Calculated properties

* cubic Mg1 Rh1 Zn1 Zr1 (space group F-43m, cubic): GGA-PBEsol Debye temperature derived from elastic moduli 321.2 K